Simulation summary

Q: What does HSE06 on r²SCAN geometries give for an H atom (neighbours Zn at 1.75 Å (which has 2 O), In at 1.90 Å (3 O); nearest O at 2.53 and 2.93 Å) at an O vacancy holding one H (charge 0; as H on metal; the missing O was bonded to 2 In, 1 Ga and 1 Zn; nearest metals Zn at 1.7 Å, Ga at 1.9 Å, In at 2.3 Å, In at 2.6 Å and In at 3.9 Å) in low-density a-InGaZnO₄ (ρ = 5.24 g/cm³) (remark: a learned potential made the glass; this form is never the stable one in HSE06)?
A: The s-orbital spin population in the atom's PAW sphere is 0.029 electrons.